NbRuCu (space group P63/mmc, No. 194)
functional: PBEsol
lowest optical phonon at the zone centre (negative if imaginary): 54.57 cm⁻¹

CrRh2 (space group Cmcm, No. 63)
functional: PBEsol
lowest optical phonon at the zone centre (negative if imaginary): 118.3 cm⁻¹

AuZrPO5 (space group C2/c, No. 15)
functional: r2SCAN
lowest optical phonon at the zone centre (negative if imaginary): -149.8 cm⁻¹
mean electronic relative permittivity: 3.967
long-wavelength refractive index (mean over directions): 1.992

B2 NiMn, +1.6% uniaxial strain along [110]
functional: PET-OMat-S (machine-learned potential)
lowest optical phonon at the zone centre (negative if imaginary): 235.8 cm⁻¹

MgGaAsO (space group Pca21)
functional: MACE-MPA-0 (machine-learned potential)
lowest optical phonon at the zone centre (negative if imaginary): 65.16 cm⁻¹

Li2MgSnSe3S (space group P1)
functional: PBEsol
lowest optical phonon at the zone centre (negative if imaginary): 65.62 cm⁻¹
mean electronic relative permittivity: 5.348
long-wavelength refractive index (mean over directions): 2.312

LiFeF6 (space group R-3, No. 148)
functional: PET-OMat-S (machine-learned potential)
lowest optical phonon at the zone centre (negative if imaginary): 93.82 cm⁻¹

NaCdPSe4 (space group I-4, No. 82), on the lattice of NaCdPS4
functional: r2SCAN
lowest optical phonon at the zone centre (negative if imaginary): 18.25 cm⁻¹
mean electronic relative permittivity: 5.155
long-wavelength refractive index (mean over directions): 2.271
birefringence (extraordinary less ordinary index): -0.105

Zr6AlGa2N3 (space group C2/m, No. 12)
functional: r2SCAN
lowest optical phonon at the zone centre (negative if imaginary): 75.35 cm⁻¹

BeTe (space group P42/mnm, No. 136), -1% uniaxial strain along [110]
functional: r2SCAN+D4
lowest optical phonon at the zone centre (negative if imaginary): 19.52 cm⁻¹
mean electronic relative permittivity: 6.562
long-wavelength refractive index (mean over directions): 2.562
experimental value: unstrained BeTe (F-43m): refractive index = 2.65 (at 589 nm); unstrained BeTe (zinc blende, F-43m): electronic permittivity = 7 (298 K, infrared reflection)

Cd2YSbO6 (space group R3, No. 146)
functional: r2SCAN
lowest optical phonon at the zone centre (negative if imaginary): 89.42 cm⁻¹
mean electronic relative permittivity: 4.175
long-wavelength refractive index (mean over directions): 2.043
birefringence (extraordinary less ordinary index): -0.054

In5AlAs2Sb4 (space group P3m1, No. 156), -1% biaxial strain in the (0001) plane
functional: PBEsol
lowest optical phonon at the zone centre (negative if imaginary): 23.00 cm⁻¹

BaAg2SnS4 (space group I222, No. 23), -2.4% uniaxial strain along [010]
functional: PBEsol
lowest optical phonon at the zone centre (negative if imaginary): 44.22 cm⁻¹

TlAlPAs (space group R3m, No. 160)
functional: PET-OMAD-S (machine-learned potential)
lowest optical phonon at the zone centre (negative if imaginary): 45.91 cm⁻¹
mean lattice thermal conductivity at 300 K: 15.57 W/(m K)
lattice thermal conductivity across the c axis at 300 K: 17.18 W/(m K)
lattice thermal conductivity along the c axis at 300 K: 12.34 W/(m K)
mean lattice thermal conductivity at 300 K with a single isotope of each element: 15.62 W/(m K)

Fe2Co3Pt (space group P4mm)
functional: r2SCAN
lowest optical phonon at the zone centre (negative if imaginary): 90.60 cm⁻¹

BaInBO3F2 (space group P63/m, No. 176)
functional: r2SCAN
lowest optical phonon at the zone centre (negative if imaginary): 71.57 cm⁻¹
mean lattice thermal conductivity at 300 K: 1.321 W/(m K)
lattice thermal conductivity across the c axis at 300 K: 1.094 W/(m K)
lattice thermal conductivity along the c axis at 300 K: 1.774 W/(m K)
mean lattice thermal conductivity at 300 K with a single isotope of each element: 1.337 W/(m K)

C54 TiGe2, +1% biaxial strain in the (001) plane
functional: HSE06
lowest optical phonon at the zone centre (negative if imaginary): 91.20 cm⁻¹

Hf2Se3Te (space group P3m1, No. 156), -2.25% uniaxial strain along [1-100]
functional: r2SCAN+D3(BJ)
lowest optical phonon at the zone centre (negative if imaginary): 19.77 cm⁻¹

Cd3Zn3Se5Te (space group P3m1, No. 156)
functional: PET-MAD-S 1.6 (machine-learned potential)
lowest optical phonon at the zone centre (negative if imaginary): 23.69 cm⁻¹

Mn3FeNi2 (space group P4/mmm, No. 123)
functional: SevenNet-l3i5 (machine-learned potential)
remark: doubtful: it relaxed to a cell whose proportions differ from the given one's by over 8%
lowest optical phonon at the zone centre (negative if imaginary): 133.0 cm⁻¹

L12 Fe3Ge
functional: SevenNet-0 (machine-learned potential)
lowest optical phonon at the zone centre (negative if imaginary): 67.19 cm⁻¹

CH2As4 (space group Pm)
functional: HSE06+D3(BJ)
lowest optical phonon at the zone centre (negative if imaginary): -64.35 cm⁻¹

Co2PtPdSi2 (space group P4mm, No. 99)
functional: PET-OMat-S (machine-learned potential)
lowest optical phonon at the zone centre (negative if imaginary): 94.63 cm⁻¹

Ca3AlO4F (space group I4/mcm, No. 140)
functional: PBEsol
lowest optical phonon at the zone centre (negative if imaginary): 35.36 cm⁻¹
mean electronic relative permittivity: 3.524
long-wavelength refractive index (mean over directions): 1.877
birefringence (extraordinary less ordinary index): -0.006

Ca4AsSeSCl (space group I-4m2), +1% uniaxial strain along [100]
functional: r2SCAN
lowest optical phonon at the zone centre (negative if imaginary): 93.84 cm⁻¹
mean electronic relative permittivity: 5.238
long-wavelength refractive index (mean over directions): 2.289

AgTlS2 (space group P-4m2, No. 115)
functional: PBEsol
lowest optical phonon at the zone centre (negative if imaginary): 35.01 cm⁻¹

HgZn5S4Te2 (space group R3, No. 146), +4.5% shear strain between [11-20] and [0001]
functional: PET-OMAD-S (machine-learned potential)
lowest optical phonon at the zone centre (negative if imaginary): 41.23 cm⁻¹

Ca2AuO2Br (space group R-3m, No. 166)
functional: PBEsol
lowest optical phonon at the zone centre (negative if imaginary): 70.51 cm⁻¹
mean electronic relative permittivity: 4.441
long-wavelength refractive index (mean over directions): 2.107
birefringence (extraordinary less ordinary index): -0.057

AuSn (space group Pnma)
functional: vdW-DF-C09
remark: doubtful: it relaxed to a cell whose proportions differ from the given one's by over 8%
lowest optical phonon at the zone centre (negative if imaginary): 46.58 cm⁻¹

D03 Fe3Ga (space group Fm-3m), at 4 GPa
functional: HISS
remark: doubtful: the result may have an error that comes from the set-up or the analysis
lowest optical phonon at the zone centre (negative if imaginary): -329.5 cm⁻¹

Cu2GaAl2 (space group P-3m1, No. 164)
functional: SevenNet-l3i5 (machine-learned potential)
lowest optical phonon at the zone centre (negative if imaginary): 90.85 cm⁻¹

Rb2AgCuTe2 (space group P-6m2, No. 187)
functional: PBEsol
lowest optical phonon at the zone centre (negative if imaginary): 36.60 cm⁻¹
mean lattice thermal conductivity at 300 K: 1.005 W/(m K)
lattice thermal conductivity across the c axis at 300 K: 1.252 W/(m K)
lattice thermal conductivity along the c axis at 300 K: 0.511 W/(m K)
mean lattice thermal conductivity at 300 K with a single isotope of each element: 1.011 W/(m K)